Computed values

At the DFT-PBEsol level, monoclinic ordered Ge<sub>0.5</sub>Si<sub>0.5</sub>O<sub>2</sub> in P2<sub>1</sub>/c shows a lowest zone-center optical phonon frequency (negative if imaginary) of 185.1 cm⁻¹, a lattice thermal conductivity at room temperature, averaged over x, y and z of 32.32 W m-1 K-1 and an average lattice thermal conductivity of the isotopically pure crystal at room temperature of 33.77 W m-1 K-1.
According to DFT-PBEsol, monoclinic InHg<sub>2</sub>AgS<sub>4</sub> in Cm has a mean atomic volume of 24.6 Å³/atom.
According to DFT-PBEsol, trigonal CuAuLaCa in P3m1 has an electronic DOS in a window of about ±0.2 eV centered on the Fermi energy of 0.903 states/eV per atom, an avg. Fermi velocity v<sub>F</sub> of 2.836 10⁵ m/s, a modulus of rigidity (Hill average) of 21.91 GPa, a Hill-averaged Young's modulus of 58.35 GPa, a second-order elastic constant C<sub>11</sub> of 81.39 GPa and a second-order elastic constant C<sub>12</sub> of 44.70 GPa.
According to optB88-vdW, Ba2CaH6 in Fm-3m has a theoretical E<sub>gap</sub> of 2.28 eV.
According to DFT-HSE06, ZrGe in Cmcm (+1.5% biaxial strain in the (001) plane) has a mean atomic volume of 18.9 Å³/atom.
At the DFT-HSE06 level, tetragonal SnMgCuAgTe<sub>4</sub> in I-4 (-2% uniaxial strain along [001]) shows a mean atomic volume of 31.7 Å³/atom.
At the DFT-HSE06 level, Mn3CoRu5Bi3 in Imm2 shows a theoretical E<sub>gap</sub> of 0.00 eV.
According to DFT-r2SCAN, trigonal Sn<sub>2</sub>K<sub>2</sub>PSb in P3m1 has a hole effective mass (harmonic mean over directions) of 0.244 m₀.
According to DFT (LDA), O1-NiO<sub>2</sub> (-0.75% uniaxial strain along [1-100]) has a mean atomic volume of 8.9 Å³/atom.
At the DFT-PBEsol level, orthorhombic GaCu<sub>2</sub>Sr<sub>2</sub> in Immm shows a ΔE<sub>f</sub> of -0.18 eV per atom.
At the DSH level, YLu3S8 in P1 shows a theoretical minimum vertical band gap of 3.496 eV.
According to DFT-HSE06, Mg4RhAg in P4/mmm has a mean atomic volume of 18.1 Å³/atom.